Formula  Space group  Functional  Enthalpy of formation [eV per atom]
GeCl2  Pnma, orthorhombic  r2SCAN+D3(BJ)  -0.9